Computed values

TaRuFeAl in F-43m, no. 216, (110) facet, t_film = 4.2 Å / r2SCAN+rVV10 / largest local spin magnetic moment μ_spin 2.403 Bohr magnetons
AgCuAl₂Se₄ in Amm2, no. 38 / TASK / direction-averaged hole mass mh (harmonic mean) 0.745 m0
PbSnSe2 in P-1, neutral Pb vacancy, 32-atom cell, from the pure elements / HSE06 (remark: doubtful) / formation energy 1.47 eV
MoVSe₂Te₂ in Pm, no. 6, two-dimensional crystal, N = 3 layers / HSE06 / DOS within ~0.2 eV of EF 0.146 states/eV per atom / spin polarization near EF -57.72 % / largest local spin magnetic moment μ_spin 1.543 Bohr magnetons
LaNiO₆I in P312, no. 149, (11-20) facet, t_film = 7.8 Å / HSE06 / largest local spin magnetic moment μ_spin 0.938 Bohr magnetons
HfTiAg₂ in P4mm, no. 99, (110) facet, t_film = 7.1 Å / PBEsol / WF 4.30 eV
Ba2TiNbO6 in P4/mmm, neutral O interstitial, 30-atom cell, from the pure elements / r2SCAN (remark: doubtful: two programs disagree under PBEsol) / formation energy -0.50 eV
Mg₃Zn₅O₈ in R3m, no. 160, point defect Ca_Mg (site 3 of 3), 1 in every 9 substituted / HSE06 / energy of substitution 0.21 eV
Y₆Ag₄AlGa in I4/mmm, no. 139 / HSE06 (remark: doubtful: it includes the strain energy of another functional's geometry) / formation energy from the elements -0.44 eV per atom
YPdBi₂ in P4/nmm, no. 129 / PET-OMAD-S (machine-learned potential) / stiffness matrix element C44 27.39 GPa / Voigt-Reuss-Hill Poisson ratio ν_VRH 0.325 / polycrystalline longitudinal sound velocity 3.189 km/s / polycrystalline transverse sound velocity 1.624 km/s / θD^el 187.2 K
ScTaAl4 in F-43m / MS1 / DOS within ~0.4 eV of EF 0.282 states/eV per atom
La₃Pt₄Ga₄ in C2/m, no. 12, point defect Pd_Pt (6-fold site), 1 in every 12 substituted / r2SCAN / unit-cell parameter a 8.496 angstrom / lattice parameter b 14.43 angstrom / length of lattice vector c 4.234 angstrom / mean distance between the dopant and its 6 nearest neighbours 2.668 angstrom / relative change in mean atomic volume 0.018 %
Mo2V2S7Se in P1, P substituting for S (site 1 of 7), 1 in 14 / r2SCAN+D3(BJ)-ATM / energy of substitution 1.81 eV
AgGa₆Sn in P4/mmm, no. 123, point defect Au_Ag, 1 in every 4 substituted / r2SCAN / unit-cell parameter a 4.277 angstrom / length of lattice vector c 8.337 angstrom / mean distance between the dopant and its 12 nearest neighbours 2.923 angstrom / relative change in mean atomic volume 0.052 %
Cu2CdSiS4 in I-42m, (100) surface, 8.1 Å film / PET-MAD-S 1.6 (machine-learned potential) / surface energy 0.94 J/m2
Sc2Bi2Sb2Te9, neutral Sb-on-Sc antisite (site 1 of 2) in a sheet, 30-atom cell / PBEsol (remark: doubtful) / E_vac − E_CBM 4.27 eV
FeIr₃Zn₂ in Cmmm, no. 65 / r2SCAN / unit-cell parameter a 4.244 angstrom / lattice parameter b 12.73 angstrom / length of lattice vector c 5.990 angstrom
NaFeGe2O6 in C2/c / HISS (remark: not the ground state) / calculated band gap 5.01 eV
NiCu₂Si in I-4m2, no. 119, (100) facet, t_film = 9.0 Å / r2SCAN / mean NN distance 2.387 angstrom / slab thickness d between the centres of the outermost atoms 7.225 angstrom / minimum distance between any two atoms 2.277 angstrom
ScHfAg in Pnma, no. 62, (001) facet, t_film = 6.0 Å / WC / DOS within ~0.2 eV of EF 2.139 states/eV per atom
2H-SiC, point defect S_C, 1 in every 18 substituted / PBEsol / reflectivity at 589 nm 11.90 % / refractive index n (λ = 589 nm) 2.044 / extinction coefficient at 589 nm 0.121 / extinction coefficient at 193 nm 2.600
HfCoSi in P4/nmm, (100) surface, 5.5 Å film / HSE06 / DOS within ~0.2 eV of EF 0.563 states/eV per atom
Ba₂In₂O₅ in P4/mmm, no. 123, point defect Ge_In, 12.5% Ge doping / PBEsol / calculated energy of the lowest unoccupied state relative to the highest occupied state 0.000 eV
MgSc2Au4Al in R-3m / PBEsol / DOS within ~0.4 eV of EF 0.454 states/eV per atom